Simulation summary

* Cs8Sn7PoI8O48 (space group P312): r²SCANh formation energy -1.08 eV/atom
* MgIn2Te4 (space group Pmn2_1): r²SCAN+rVV10 formation energy -0.60 eV/atom
* Ga23Si2As12P11 (space group P3m1): HSE formation energy -0.44 eV/atom
* 4H-GaAs: r²SCAN formation energy -0.45 eV/atom [experiment: GaAs (F-43m): formation enthalpy -71 kJ/mol (298 K)]
* Mo2Se3S (space group R3m): r²SCAN formation energy -0.81 eV/atom
* Hf2PbB3 (space group P-3m1): r²SCAN formation energy -0.78 eV/atom
* Y3Sc2Ga3O12 (space group Ibca): r²SCAN formation energy -3.20 eV/atom
* W25N36 (space group P321), spin-unpolarized: r²SCAN formation energy -0.52 eV/atom
* Sr2Ga(PO4)(OH)4 (space group I-4): r²SCAN formation energy -2.23 eV/atom
* MgBe4Se5 (space group I-4): r²SCAN+rVV10 formation energy -1.01 eV/atom
* Bi2Sb2S3 (space group R-3m): r²SCAN+rVV10 formation energy -0.29 eV/atom
* ScBe2 (space group P6/mmm): r²SCAN formation energy -0.05 eV/atom
* MgSnS2 (space group Pnma): r²SCAN formation energy -1.03 eV/atom
* AgAuPbSn4Bi (space group I-4): GGA-PBEsol formation energy 0.08 eV/atom
* TcB3O8 (space group P2_1): r²SCAN+rVV10 formation energy -2.09 eV/atom
* GaAl4Cr2V5O18 (space group P-1): r²SCANh formation energy -2.87 eV/atom
* stibnite-type BiSbSe3: r²SCAN+D4 formation energy -0.36 eV/atom
* CuZn23Mo7TcN32 (space group Cm): HSEsol formation energy -0.24 eV/atom
* LaCeO2 (space group P-4m2): r²SCAN formation energy -2.90 eV/atom
* Co3PtCu2 (space group P-3m1): r²SCAN formation energy -0.05 eV/atom
* BeIn15As15Se (space group Cm): HSEsol formation energy -0.35 eV/atom
* InO(NO3) (space group Aem2): rev-vdW-DF2 formation energy -0.85 eV/atom
* V2CdC (space group P-3m1): r²SCAN formation energy -0.38 eV/atom
* Mg2ZnO3 (space group P4/mmm): HSE formation energy -2.34 eV/atom
* Ba6Ru3O14 (space group P3): r²SCAN formation energy -2.13 eV/atom
* Ca5As2O2 (space group Ima2): r²SCAN formation energy -2.17 eV/atom
* MgCr3N4 (space group P21/m): r²SCAN formation energy -0.85 eV/atom
* Y2HgTe4 (space group Fd-3m): r²SCAN+rVV10 formation energy -1.22 eV/atom
* LuZr3N4 (space group Pm-3m): DFT-LDA formation energy -2.16 eV/atom
* CsCuMoO4 (space group I-4): r²SCAN+U formation energy -1.76 eV/atom
* TlMg11Se8S4 (space group P1): HSEsol formation energy -1.33 eV/atom
* Rb2MgP2S6 (space group Pnnm): r²SCAN+rVV10 formation energy -1.05 eV/atom